Crystal; Symmetry; Method; Remark; Energy of mixing ΔE_mix (reference states: CoNiTe4 and MnNiTe4, both in space group P2/m) [meV/atom]; Isotropic Poisson ratio (VRH); v_L (polycrystal) [km s⁻¹]; Transverse acoustic velocity v_T in polycrystalline form [km s⁻¹]; Debye temperature (elastic) [K]
MnCoNi2Te8; C2/m; rVV10; not the ground state; 6.750; 0.329; 3.087; 1.560; 178.8